Crystal; Symmetry; System; Method; Remark; Result
CrTiN; P4/nmm; point defect V_Cr (q = 0), 24 atoms/cell; hybrid DFT (HSE06); doubtful; "M_tot per cell 3.544 Bohr magnetons; maximum atom-resolved spin moment 3.009 Bohr magnetons"
PtSnSe₄; P3̄m1; point defect Bi_Se (site 4 of 4), sublattice concentration 1/24; SCAN+rVV10; -; density of states within about 0.4 eV of the Fermi energy 0.259 states/eV per atom
NiAlS2; I-42d; (110) surface, 3.7 Å film; MACE-MPA-0 (machine-learned potential); -; E_surf 0.45 J m⁻²
InMgBr₃ (010) surface; Pnma; d_slab = 3.9 Å; DFT (PBEsol); -; IP 6.08 eV
tetragonal InAgS₂; -; point defect Cr_In, sublattice concentration 1/10; DFT (PBEsol); -; "M_tot per cell 2.926 Bohr magnetons; maximum atom-resolved spin moment 2.517 Bohr magnetons"
Al2GaPAs2; Imm2; (010) surface, 5.9 Å film; DFT (PBEsol); -; IP 5.34 eV
MoW₃Ge₂Si₆; C2/m; point defect Al_Ge, 16.7% Al-doped; optB88-vdW; -; density of states within about 0.4 eV of the Fermi energy 0.189 states/eV per atom
GaCd₂AgSe₄; I4̄2m; point defect Al_Ga, sublattice concentration 1/5; vdW-DF3-opt2; doubtful: it includes the strain energy of another functional's geometry; substitutional energy -0.84 eV